Within DD-r²SCAN, the N–N complex (N_O–N_O) in hexagonal La₂O₃ (most stable geometry for each charge state) (remark: not checked against measurements) is found to have a relaxation volume (charge +2, Fermi level at the valence band top) of 16.3 Å³ and a relaxation volume (charge +2, Fermi level at the conduction band bottom) of 17.2 Å³.
Within DFT-HSE06, interstitial Ga in anatase (TiO₂) (in the lowest-lying minimum on its diffusion path) (remark: not checked against measurements) is found to have a relaxation volume (charge +3, Fermi level at the valence band top) of 11.8 Å³ and a relaxation volume (charge +3, Fermi level at the conduction band bottom) of 11.2 Å³.
Within DFT-HSE06, interstitial Ca in diamond cubic Si (most stable geometry for each charge state) is found to have a relaxation volume (charge +1, Fermi level at the valence band top) of 21.2 Å³, a relaxation volume (charge +1, Fermi level at the conduction band bottom) of 18.3 Å³, a slope of the formation energy with tensile biaxial strain in the (001) plane (charge +1, Fermi level at the valence band top) of -163 meV/%, a slope of the formation energy with tensile strain under uniaxial stress along [110] (charge +1, Fermi level at the valence band top, minimum over orientations) of -77 meV/% and a slope of the formation energy with tensile strain under uniaxial stress along [110] (charge +1, Fermi level at the valence band top, maximum over orientations) of -75 meV/%.
Within DFT-HSE06, the vacancy–vacancy complex (Va_Ge–Va_Si) in zinc-blende SiGe (atomically ordered alloy, global-minimum geometry for each charge state q) (remark: the spin is unsure; not checked against measurements) is found to have a relaxation volume (charge -3, Fermi level at the valence band top) of -35.1 Å³, a relaxation volume (charge -3, Fermi level at the conduction band bottom) of -26.7 Å³, a slope of the formation energy with tensile biaxial strain in the (001) plane (charge -3, Fermi level at the valence band top, minimum over orientations) of 205 meV/%, a slope of the formation energy with tensile biaxial strain in the (001) plane (charge -3, Fermi level at the valence band top, maximum over orientations) of 259 meV/%, a slope of the formation energy with tensile strain under uniaxial stress along [110] (charge -3, Fermi level at the valence band top, minimum over orientations) of 72 meV/% and a slope of the formation energy with tensile strain under uniaxial stress along [110] (charge -3, Fermi level at the valence band top, maximum over orientations) of 177 meV/%.
Within DFT-HSE06, the F–vacancy complex (F_O–Va_Mg) in rock-salt MgO (most stable geometry for each charge state) (remark: not checked against measurements) is found to have a relaxation volume (charge 0) of 2.0 Å³.
An Y-for-Hf substitution in HfO₂ (hafnium oxide) (space group Pca2₁) (most stable geometry for each charge state) was studied in DD-r²SCAN (remark: not checked against measurements), where its relaxation volume (charge -1, Fermi level at the valence band top) equals 7.3 Å³, its relaxation volume (charge -1, Fermi level at the conduction band bottom) equals 5.5 Å³, its slope of the formation energy with tensile biaxial strain in the (001) plane (charge -1, Fermi level at the valence band top) equals -142 meV/% and its slope of the formation energy with tensile strain under uniaxial stress along [100] (charge -1, Fermi level at the valence band top) equals -19 meV/%.
Hᵢ migration in Ti₂AlC (titanium aluminum carbide) (space group P6₃/mmc) (highest-energy transition state of (001) in-plane migration, H with 1 Al and 2 Ti neighbors) was studied in DFT-r2SCAN (remark: rough, from a coarse k-mesh), where its relaxation volume equals -0.1 Å³.
A substitutional Ru atom in alpha-Ge (most stable geometry for each charge state) was studied in DD-r²SCAN, where its relaxation volume (charge -1, Fermi level at the valence band top) equals -2.3 Å³, its relaxation volume (charge -1, Fermi level at the conduction band bottom) equals -10.0 Å³, its slope of the formation energy with tensile biaxial strain in the (001) plane (charge -1, Fermi level at the valence band top, minimum over orientations) equals -18 meV/%, its slope of the formation energy with tensile biaxial strain in the (001) plane (charge -1, Fermi level at the valence band top, maximum over orientations) equals 30 meV/%, its slope of the formation energy with tensile strain under uniaxial stress along [110] (charge -1, Fermi level at the valence band top, minimum over orientations) equals -45 meV/% and its slope of the formation energy with tensile strain under uniaxial stress along [110] (charge -1, Fermi level at the valence band top, maximum over orientations) equals 27 meV/%.
The vacancy–H complex (Va_O–Hᵢ) in bromellite (BeO) (most stable geometry for each charge state) was studied in DD-r²SCAN (remark: not checked against measurements), where its relaxation volume (charge -1, Fermi level at the valence band top) equals 3.6 Å³, its relaxation volume (charge -1, Fermi level at the conduction band bottom) equals -4.6 Å³, its slope of the formation energy with tensile biaxial strain in the (001) plane (charge -1, Fermi level at the valence band top) equals -122 meV/%, its slope of the formation energy with tensile strain under uniaxial stress along [100] (charge -1, Fermi level at the valence band top, minimum over orientations) equals -66 meV/% and its slope of the formation energy with tensile strain under uniaxial stress along [100] (charge -1, Fermi level at the valence band top, maximum over orientations) equals -36 meV/%.
A Sb-for-Al substitution in L12 Al₃Sc was studied in RPBE (remark: not checked against measurements), where its relaxation volume equals 9.4 Å³, its slope of the formation energy with tensile biaxial strain in the (001) plane (minimum over orientations) equals -76 meV/%, its slope of the formation energy with tensile biaxial strain in the (001) plane (maximum over orientations) equals -75 meV/%, its slope of the formation energy with tensile strain under uniaxial stress along [100] (minimum over orientations) equals -32 meV/% and its slope of the formation energy with tensile strain under uniaxial stress along [100] (maximum over orientations) equals -31 meV/%.
A Co-for-Zr substitution in monoclinic ZrO₂ (space group P2₁/c) (most stable geometry for each charge state) was studied in DFT-HSE06 (remark: not checked against measurements), where its relaxation volume (charge 0) equals -1.8 Å³.
B on C's site next to N on C's site in C (space group Fd-3m) (in its lowest form at each charge) was studied in DFT-HSE06, where its relaxation volume (charge -1, Fermi level at the valence band top) equals 3.1 Å³, its relaxation volume (charge -1, Fermi level at the conduction band bottom) equals 2.3 Å³, its slope of the formation energy with tensile biaxial strain in the (001) plane (charge -1, Fermi level at the valence band top, minimum over orientations) equals -174 meV/%, its slope of the formation energy with tensile biaxial strain in the (001) plane (charge -1, Fermi level at the valence band top, maximum over orientations) equals -134 meV/%, its slope of the formation energy with tensile strain under uniaxial stress along [110] (charge -1, Fermi level at the valence band top, minimum over orientations) equals -166 meV/% and its slope of the formation energy with tensile strain under uniaxial stress along [110] (charge -1, Fermi level at the valence band top, maximum over orientations) equals -1 meV/%.